DFT results

a-In–Ga–Zn–O with cation ratio In:Ga:Zn = 3:1:2, O atom (bonded to 1 In, 1 Ga and 1 Zn; 2.75 Å from the defect) at an O vacancy holding one H (charge +1; as H on metal; the missing O was bonded to 2 In and 1 Ga; nearest metals Ga at 1.8 Å, In at 2.2 Å, In at 2.4 Å, Ga at 3.4 Å and Zn at 3.5 Å)
functional: LAK on r²SCAN geometries
remark: such values missed their lab check; a learned potential made the glass
C_Q(¹⁷O): 4.73 MHz

amorphous InGaZnO4 (cooled at 3 K/ps), O atom (neighbours Ga at 1.83 Å (which has 4 O), In at 2.15 Å (3 O), In at 2.21 Å (6 O); 3.85 Å from the defect) at an O vacancy holding one H (charge -1; as H on metal; the missing O was bonded to 1 Ga and 3 Zn; nearest metals Zn at 2.0 Å, Ga at 2.0 Å, In at 2.1 Å, Zn at 2.8 Å and Ga at 2.9 Å)
functional: LAK on r²SCAN geometries
remark: such values missed their lab check; a learned potential made the glass; metals trap two of the electrons, and in HSE06 such forms are almost never as stable as charge +1
C_Q(¹⁷O): 5.86 MHz
ηQ: 0.47

amorphous In-Ga-Zn oxide (In:Ga:Zn = 1:3:2), O atom (bonded to 1 In and 2 Ga; 3.39 Å from the defect) at an O vacancy holding one H (charge -1; as H on metal; the missing O was bonded to 2 In, 1 Ga and 1 Zn; nearest metals Ga at 1.8 Å, In at 1.9 Å, Zn at 2.6 Å, In at 3.0 Å and Ga at 3.6 Å)
functional: LAK on r²SCAN geometries
remark: such values missed their lab check; a learned potential made the glass; it may ionize in a larger cell; metals trap two of the electrons, and in HSE06 such forms are almost never as stable as charge +1
C_Q(¹⁷O): 4.19 MHz

a-In–Ga–Zn–O with cation ratio In:Ga:Zn = 1:1:2, O atom (bonded to 2 In and 1 Ga at 1.85 to 2.15 Å), melt-quench model no. 2, without defects
functional: r²SCAN
remark: such values missed their lab check; a learned potential made the glass
C_Q(¹⁷O): 4.31 MHz
ηQ: 0.63

a-In-Zn-O (cation ratio In:Zn = 1:3), O atom (bonded to 4 Zn; 3.59 Å from the defect) at an O vacancy holding one H (charge +1; as H on metal; the missing O was bonded to 1 In and 3 Zn; nearest metals Zn at 1.9 Å, Zn at 2.0 Å, In at 2.3 Å, Zn at 2.4 Å and Zn at 3.1 Å)
functional: r²SCAN
remark: such values missed their lab check; a learned potential made the glass
C_Q(¹⁷O): -1.32 MHz
ηQ: 0.61

amorphous In-Ga-Zn oxide (In:Ga:Zn = 5:1:6), O atom (bonded to 1 In and 3 Zn at 1.93 to 2.10 Å), defect-free, quenched sample 1
functional: r²SCAN
remark: such values missed their lab check; a learned potential made the glass
C_Q(¹⁷O): 2.38 MHz
ηQ: 0.87

amorphous In2O3, O atom (bonded to 3 In at 2.04 to 2.21 Å), defect-free, quenched sample 4
functional: HSE06 on r²SCAN geometries
remark: such values missed their lab check; a learned potential made the glass
C_Q(¹⁷O): -4.53 MHz

a-In–Ga–Zn–O with cation ratio In:Ga:Zn = 4:2:3, O atom (bonded to 2 In and 2 Zn; 2.94 Å from the defect) at interstitial H (charge -1; as a hydroxyl; nearest metals In at 2.3 Å, In at 2.5 Å, Zn at 2.5 Å, In at 2.6 Å and In at 2.8 Å)
functional: r²SCAN
remark: such values missed their lab check; a learned potential made the glass; metals trap two of the electrons, and in HSE06 such forms are almost never as stable as charge +1
C_Q(¹⁷O): 3.14 MHz
ηQ: 0.44